Simulation summary

an O vacancy holding one H in amorphous In-Ga-Zn oxide (In:Ga:Zn = 2:1:1), mean over sites | r2SCAN (remark: a learned potential made the glass; not checked against measurements; leaves out levels buried in the valence band, so may be too shallow; some of its traps are shallow in r2SCAN, and may ionise in a larger cell) | filled Kohn-Sham defect level relative to the conduction band minimum (charge -1): -0.16 eV
V_O filled by one H in amorphous In-Ga-O, In:Ga = 1:5, mean over 12 sites with 3 Ga around the site | HSE06 (remark: a learned potential made the glass; not checked against measurements; leaves out levels buried in the valence band; some of its traps are shallow in r2SCAN, and may ionise in a larger cell) | filled Kohn-Sham defect level relative to the conduction band minimum (charge -1): -1.54 eV
O vacancy in amorphous In–Ga–Zn–O with a cation ratio In:Ga:Zn of 5:1:3, mean over 5 sites with 3 In + 1 Zn around the O site | HSE06 (remark: a learned potential made the glass; probably too shallow; leaves out levels buried in the valence band; some of its traps are shallow in r2SCAN, and may ionise in a larger cell) | filled Kohn-Sham defect level relative to the conduction band minimum (charge 0): -0.75 eV
an O vacancy holding one H in amorphous In-Ga oxide (In:Ga = 1:2), mean over 5 sites with 1 In + 2 Ga around the site | HSE06 (remark: a learned potential made the glass; not checked against measurements; leaves out levels buried in the valence band; some of its traps are shallow in r2SCAN, and may ionise in a larger cell) | filled Kohn-Sham defect level relative to the conduction band minimum (charge -1): -1.19 eV